1. Sc3AuZn8 (R3m): r²SCAN ρλ along the worst axis 26.4 ×10⁻¹⁶ Ω m²
2. In7Sn3 (C2/m): r²SCAN ρλ along the worst axis 16.1 ×10⁻¹⁶ Ω m²
3. Sr2Pd3Ga4Al (P-4m2): r²SCAN ρλ along the worst axis 29.3 ×10⁻¹⁶ Ω m²
4. Mg3AgAu12 (P4/mmm): r²SCAN ρλ along the worst axis 10.9 ×10⁻¹⁶ Ω m²